At the r2SCAN+rVV10 with HSE06 band edges level, the MgO(100)/Ba2PbO4(001) heterojunction shows a valence offset (film less substrate) of -0.0213 eV and a conduction offset (film less substrate) of 4.26 eV. According to HSE06 with r2SCAN's spin-orbit shift, SnO on HfNCl has a theoretical lower sheet's gap of 3.37 eV and a theoretical upper sheet's gap of 3.96 eV. According to r2SCAN+rVV10, the monoclinic BiVO4(110)/Te3SeO8(001) interface has a work of separation of 0.336 J/m², a shortest distance across of 2.73 Å and an interface dipole of 0.304 eV. At the r2SCAN+rVV10 with HSE06 band edges level, the Si3Ge(112) [diamond structure (110)]/SiGe(110) heterojunction shows a valence offset (film less substrate) of -0.209 eV and a conduction offset (film less substrate) of -0.392 eV.